DFT results

Hf$_2$Sn$_2$S$_7$Se in Cm, +2% biaxial strain in the (001) plane, other dimensions held / DFT-PBEsol (remark: doubtful: the gap is so narrow that the bands may be inverted) / reciprocal of the direction-averaged inverse hole effective mass 0.718 m₀
AgCuCl$_2$ in P3m1 / DFT-PBE / reciprocal of the direction-averaged inverse hole effective mass 0.837 m₀
InAlO3 in R3m / DFT-PBE (remark: doubtful) / reciprocal of the direction-averaged inverse hole effective mass 1.540 m₀
Na$_2$HgI$_4$ in I$\bar{4}$ / MS2 / reciprocal of the direction-averaged inverse hole effective mass 1.042 m₀